DFT results

compound & space group & theory & remark & result \\
\hline
CdI2-type PdTe2 & - & rev-vdW-DF2 & without LO-TO splitting & highest phonon wavenumber at q = 0 (without LO–TO splitting) 179 cm-1 \\
Al3GaSb3As & Pmm2 & vdW-DF3-opt1 & - & calculated band gap 0.48 eV \\